Computed values

At the a collision-limit estimate on r2SCAN-D4//PBE0-D3(BJ) level, the gas-phase reaction GaH2(CF3) → GaH(CF3) + H (remark: not checked against measurements) shows a log10 of an upper bound on the high-pressure rate constant in s⁻¹ (200 °C) of -19.3, a log10 of an upper bound on the high-pressure rate constant in s⁻¹ (300 °C) of -13.0 and a log10 of an upper bound on the high-pressure rate constant in s⁻¹ (400 °C) of -8.6.
According to optB88-vdW on rev-vdW-DF2 geometries, an ordered monolayer of the amine C6H7N (R-NH2 → RNH2*, R = phenyl) on bare W(110) (4.04 molecules per nm², 2 per cell) (remark: this kind of calculation missed its lab check; such changes were mostly too negative; noisy by about 0.05 eV) has a change in work function on coating of -2.09 eV.